Simulation summary

ordered Si0.5Sn0.5 [P-3m1, #164] by revTPSS (remark: doubtful) => mean Fermi velocity 4.420 10⁵ m/s
Ag [R-3m, #166] by DFT-PBE (remark: doubtful) => mean Fermi velocity 12.99 10⁵ m/s
Fe2CoNi [P4/mmm, #123] by rSCAN (remark: doubtful) => mean Fermi velocity 2.915 10⁵ m/s
ordered Hf0.5Ti0.5Si [Cmmm, #65] by DFT-PBEsol (remark: doubtful) => mean Fermi velocity 3.911 10⁵ m/s
Hg3Bi [Fm-3m, #225] by DFT-PBE => mean Fermi velocity 7.517 10⁵ m/s, elastic constant C11 33.76 GPa, elastic constant C12 37.76 GPa, elastic constant C44 -8.20 GPa
EuTe [Fm-3m, #225], +2% axial strain along [111] at fixed cross-section by DFT-PBE => mean Fermi velocity 1.606 10⁵ m/s, largest spin moment on one atom 6.802 μB; vs lab value: unstrained EuTe (NaCl type, Fm-3m): ordered moment 6.94 μB (for Eu, extrapolated to 0 K)
GaSn3 [Fm-3m] by DFT (LDA) (remark: doubtful) => mean Fermi velocity 9.891 10⁵ m/s
AgSb3 [Pm-3m, #221] by DFT-PBEsol (remark: doubtful) => mean Fermi velocity 6.886 10⁵ m/s